Compound & Symmetry & Case & Functional & Density of states within about 0.2 eV of the Fermi level [states/eV per atom] & Spin polarisation near the Fermi level [%] & Largest spin moment on one atom [μB] \\
\hline
tetragonal titanium tantalum oxide (TiTaO4) & P-4m2, No. 115 & at 4 GPa & RPBE & 0.654 & 86.28 & 0.570 \\